| crystal | system | method | remark | energy of the parent bulk crystal relative to the bulk monoclinic (P21/c) phase [meV per cation] |
|---|---|---|---|---|
| unsupported 3-cation-layer ZrO₂ (210) slab cleaved from the antipolar Pbca phase | indexed on a 10.1 × 5.3 × 5.1 Å cell, bare | r²SCAN+rVV10 | not checked against measurements | 21.0 |